## polar orthorhombic (Pca21) HfO2 with Lu on 6.25% of the cation sites and compensating vacancies on 1.56% of the O sites, (111) film at 0% biaxial strain, one quasi-random Hf30Lu2O63 cell, uniform polarization reversal through the tetragonal structure
HSE06 on r2SCAN+rVV10 geometries results
remark: not checked against measurements
switching barrier: 64.5 meV per formula unit

## wurtzite GaN co-doped with Zn (16.7% of cation sites) and Zr (16.7% of cation sites), (0001)-oriented film at -2% biaxial strain, single Ga32Zn8Zr8N48 special quasirandom structure, lowest unconstrained polarization-switching path found for 48 formula units
r2SCAN+rVV10 results
remark: not checked against measurements
switching barrier: 103.4 meV per formula unit

## polar orthorhombic (Pca21) HfO2 with Gd on 6.25% of the cation sites and compensating vacancies on 1.56% of the O sites, (111)-oriented film at 0% biaxial strain, single Hf30Gd2O63 special quasirandom structure, lowest unconstrained polarization-switching path found for 32 formula units
DFT (PBEsol) results
remark: not checked against measurements
switching barrier: 44.4 meV per formula unit

## wurtzite GaN co-doped with Zn (8.33% of cation sites) and Ge (8.33% of cation sites), σ = 0, Ga40Zn4Ge4N48 SQS (one configuration), lowest path found for P reversal of 48 f.u., no constraint on the path
DFT (PBEsol) results
remark: not checked against measurements
switching barrier: 106.7 meV per formula unit

## polar orthorhombic (Pca21) HfO2 with La on 6.25% of the cation sites and compensating vacancies on 1.56% of the O sites, (001) film with εxx = εyy = +1% in the film plane, one Hf30La2O63 SQS supercell, homogeneous reversal via space group Pbcm, O atoms traversing the cation planes
DFT (PBEsol) results
remark: not checked against measurements
switching barrier: 157.6 meV per formula unit
energy of the reversed state relative to the start, with the dopants left in place: 5.7 meV per formula unit
spontaneous polarization (half the charge switched along c): 67.6 μC/cm²

## Y,F-codoped polar orthorhombic Hf0.5Zr0.5O2 (Pca2₁) with Y on 3.12% of cation sites and F on 1.56% of anion sites, fully relaxed, one Zr16Hf15YO63F SQS, uniform shift-across (SA) switching path through Pbcm, O passing through the cation planes
DFT-LDA results
remark: not checked against measurements
switching barrier: 145.8 meV per formula unit
energy of the reversed state relative to the start, with the dopants left in place: 0.5 meV per formula unit
spontaneous polarization (half the charge switched along c): 65.9 μC/cm²

## Sc,H-codoped polar orthorhombic Hf0.5Zr0.5O2 (Pca2₁) with Sc on 6.25% of cation sites and H on 3.12% of anion sites, 0 GPa, one Hf15Zr15Sc2O62H2 quasirandom supercell, spatially uniform +P to −P switching, tetragonal pathway
DFT (r2SCAN) results
remark: not checked against measurements
switching barrier: 60.9 meV per formula unit
energy of the reversed state relative to the start, with the dopants left in place: 7.4 meV per formula unit
spontaneous polarization (half the charge switched along c): 49.6 μC/cm²

## polar orthorhombic (Pca21) Hf0.5Zr0.5O2 with Sr on 6.25% of the cation sites and compensating vacancies on 3.12% of the O sites, (001) film at 0% biaxial strain, one quasi-random Hf15Zr15Sr2O62 cell, lowest unconstrained path found for polarization reversal in 32 formula units
r2SCAN+rVV10 results
remark: not checked against measurements
switching barrier: 24.8 meV per formula unit

## polar orthorhombic ZrO2 (space group Pca2_1) with 6.25% of the cations replaced by Y and 6.25% by V, σ = 0, Zr28Y2V2O64 SQS (one configuration), lowest path found for P reversal of 32 f.u., no constraint on the path
DFT (PBEsol) results
remark: not checked against measurements; the path passes a structure below both polar states; its saddle is one of uniform reversal
switching barrier: 3.8 meV per formula unit

## polar orthorhombic (Pca21) HfO2 with Nd on 6.25% of the cation sites and compensating vacancies on 1.56% of the O sites, (001)-oriented film at 0% biaxial strain, single Hf30Nd2O63 special quasirandom structure, lowest unconstrained polarization-switching path found for 32 formula units
DFT (PBEsol) results
remark: not checked against measurements
switching barrier: 30.1 meV per formula unit

## wurtzite AlN co-doped with Zn (16.7% of cation sites) and Si (16.7% of cation sites), (0001)-oriented film at -1% biaxial strain, single Al32Zn8Si8N48 special quasirandom structure, lowest unconstrained polarization-switching path found for 48 formula units
HSE06 on r2SCAN+rVV10 geometries results
remark: not checked against measurements
switching barrier: 91.7 meV per formula unit

## wurtzite GaN co-doped with Sr (4.17% of cation sites) and Si (4.17% of cation sites), σ = 0, Ga44Sr2Si2N48 SQS (one configuration), lowest path found for P reversal of 48 f.u., no constraint on the path
r2SCAN+rVV10 results
remark: not checked against measurements
switching barrier: 111.3 meV per formula unit